## MgCd4Se5 (I-4)
HSE06 results
average electron effective mass: 0.14 mₑ

## monoclinic BaTaNbO6 (Cm, no. 8)
rMGGAC results
average electron effective mass: 1.36 mₑ